Simulation summary

crystal & space group & case & method & remark & relative energy vs. the wurtzite polymorph [meV/atom] \\
\hline
aluminum nitride & #194 & - & LDA & doubtful: it includes the strain energy of another functional's geometry & 265.3 \\
B1 zinc oxide & - & - & PBE+D3 & doubtful: it includes the strain energy of another functional's geometry & 134.6 \\
MgO & P42/mnm & - & rigid-ion Morse (force field) & - & 31.03 \\
cubic gallium nitride & - & - & WC & - & 5.27 \\
CdTe & P63/mmc & - & RPBE+D3 & doubtful: it includes the strain energy of another functional's geometry & 77.18 \\
boron phosphide & #187 & relaxed from P$\bar{6}$m2 & AM05 & doubtful: it includes the strain energy of another functional's geometry & 455.5 \\
zinc-blende GaSb & F-43m & - & r2SCAN & - & -12.38 \\
rock salt cadmium sulfide & #225 & - & WC & doubtful: it includes the strain energy of another functional's geometry & 77.19 \\
copper(I) iodide & #156 & - & GFN1-xTB (tight binding) & doubtful: it relaxed to a cell whose proportions differ from the given one's by over 8% & 147.3 \\
InN & P-6m2 & - & LDA & doubtful: it includes the strain energy of another functional's geometry & 371.6 \\
sphalerite-type cadmium selenide & - & - & LDA & - & -1.26 \\
aluminum antimonide & #119 & - & WC & doubtful: it includes the strain energy of another functional's geometry & 175.2 \\
rock salt zinc telluride & - & - & LDA & doubtful: it includes the strain energy of another functional's geometry & 233.6 \\
aluminum arsenide & - & - & PBEsol & - & -5.05 \\
magnesium telluride & #181 & - & PET-OMat-S+D3(BJ) (machine-learned potential) & - & 40.98 \\
gallium phosphide & #187 & - & SevenNet-l3i5 (machine-learned potential) & - & 531.7 \\